Q: What does r2SCAN give for interstitially incorporated Ca in amorphous Si4O5N2 (total charge +2, E_F halfway between the band edges, sample mean over cells with the metal at each cell's lowest-energy site) (remark: not checked against measurements; a learned potential made the glass)?
A: The solution energy referenced to bulk Ca is -1.59 eV and the solution energy relative to an isolated Ca atom is -3.69 eV.

Task: estimate the r2SCAN+rVV10 result for one N2 molecule in amorphous SiBCN network in which 8% of the atoms are hydrogen (simulation cell Si28B24N54C8H10) (site of lowest insertion energy in one supercell, nearest atom of the unperturbed glass 2.71 Å from its center, tightest contact N–H 2.45 Å) (remark: not checked against measurements; the glass is a bond-switching model; for the intact gas, which may also react with the glass).
Answer: E_sol (vs. free gas, < 0 if bound) -0.21 eV and ΔZPE of dissolution 0.04 eV

Task: estimate the RPBE on rescaled r2SCAN geometries result for one B atom captured by the Al monovacancy in OsAl [Pm-3m] (B coordination: 8 Os + 6 Al, vacancy E_f included, reference states: α-B (rhombohedral) and pure Al) (remark: not checked against measurements).
Answer: dissolution energy neglecting zero-point vibrations 1.97 eV

Task: estimate the PBEsol on r2SCAN geometries result for Ta_Zr in ZrN [Fm-3m] (chemical-potential range limited by precipitation of the pure elements or by vacancies forming spontaneously, without other compounds as competing phases) (remark: not checked against measurements).
Answer: dissolution energy of Ta from bulk Ta (Zr-rich) 1.22 eV and dissolution energy of Ta from bulk Ta (N-rich) -1.75 eV

Task: estimate the r2SCAN on r2SCAN+rVV10 geometries result for one He atom in ZrO2 in the amorphous state (site of lowest insertion energy in one supercell, nearest atom of the unperturbed glass 2.43 Å from its center, tightest contact He–Zr 2.48 Å) (remark: not checked against measurements; a learned potential made the glass).
Answer: E_sol (vs. free gas, < 0 if bound) 0.24 eV

Q: What does r2SCAN+rVV10 on rescaled r2SCAN geometries give for H trapped at a vacancy of W in WC [P-6m2] (H next to 1 C, including the vacancy's formation, H taken from H2 gas, removed W referred to the pure element) (remark: not checked against measurements)?
A: The dissolution energy neglecting zero-point vibrations is 6.30 eV and the ZPE-corrected solution energy (ZPE from r2SCAN) is 6.42 eV.

Task: estimate the RPBE on r2SCAN geometries result for Zn_Si in MoSi2 [I4/mmm] (chemical-potential range limited by precipitation of the pure elements or by vacancies forming spontaneously, without other compounds as competing phases) (remark: not checked against measurements; may not be converged with the cell's size).
Answer: dissolution energy of Zn from bulk Zn (Mo-rich) 0.25 eV and dissolution energy of Zn from bulk Zn (Si-rich) 0.94 eV

Q: What does PBEsol on r2SCAN geometries give for Ni_B in TiB2 [P6/mmm] (chemical-potential range limited by precipitation of the pure elements or by vacancies forming spontaneously, without other compounds as competing phases) (remark: not checked against measurements; may not be converged with the cell's size)?
A: The dissolution energy of Ni from bulk Ni (Ti-rich) is 1.37 eV and the dissolution energy of Ni from bulk Ni (B-rich) is 3.06 eV.